Compound	Symmetry	observed	Theory	Result
AgTaF<sub>6</sub>	P4<sub>2</sub>/mcm, No. 132	-	DFT-r2SCAN	density 5.69 g/cm3; signed distance to the hull of all other phases (positive above) -41 meV per atom; cohesive energy of the solid 4.98 eV/atom
Cu<sub>2</sub>Te	P-3m1, No. 164	Cu2Te (hexagonal, P6/mmm): density 7.27 g/cm³; Cu2Te (phase not stated): cohesive energy 3.18 eV per atom (heats of formation)	DFT-r2SCAN	density 7.19 g/cm3; signed distance to the hull of all other phases (positive above) 28 meV per atom; cohesive energy of the solid 3.40 eV/atom; electronic density of states at the Fermi level N(E<sub>F</sub>) 0.13 per eV per atom
Ta<sub>3</sub>V<sub>10</sub>S<sub>25</sub>	P-3m1, No. 164	-	DFT-r2SCAN	density 4.24 g/cm3; signed distance to the hull of all other phases (positive above) 8 meV per atom; cohesive energy of the solid 4.92 eV/atom; electronic density of states at the Fermi level N(E<sub>F</sub>) 0.15 per eV per atom
TiRu<sub>2</sub>OsAl<sub>2</sub>	P-3m1, No. 164	-	SCAN	density 10.10 g/cm3; electronic density of states at the Fermi level N(E<sub>F</sub>) 0.68 per eV per atom